Simulation summary

NaAl2BiO6 (R3, No. 146)
functional: MACE-MPA-0 (machine-learned potential)
volume per atom: 10.8 A^3/atom

KSr2AsO (P4/mmm, No. 123)
functional: DFT-PBEsol
B0: 48 GPa

LiNaAlGaS4 (I-4, No. 82)
functional: DFT-PBEsol
B0: 41 GPa

Cs2SnClBr5 (I4mm), on the lattice of Cs2GeClBr5
functional: DFT (LDA)
calculated lowest direct bandgap: 0.882 eV

SrNi2In3 (P6/mmm)
functional: LAK
heat of formation: -0.19 eV atom⁻¹

PbGe2Si2 (R3m, No. 160)
functional: PET-OMAD-S (machine-learned potential)
heat of formation: 0.24 eV atom⁻¹

SrAgCuGe2 (I-4m2)
functional: optPBE-vdW
volume per atom: 20.8 A^3/atom

Cd5STeSe3 (P1, No. 1)
functional: DFT-PBEsol
heat of formation: -0.54 eV atom⁻¹